Simulation summary

formula, symmetry, system, method, result
cubic ordered CsCd0.5Hg0.5Cl3, Fm-3m, -, PET-MAD-S 1.6 (machine-learned potential), lowest q = 0 optical phonon frequency ν_opt (minus sign if imaginary) 18.34 1/cm
ThRh2Si2, I4/mmm, +2.4% biaxial strain in the (100) plane, r2SCAN meta-GGA, c-axis lattice parameter 10.36 Å; volumetric mass density 9.373 g/cc; mean nearest-neighbour distance 2.561 Å; smallest first-neighbour distance of silicon 2.407 Å; distance from silicon to the furthest atom in its first coordination sphere 2.555 Å; out-of-plane strain normal to (100) -2.084 %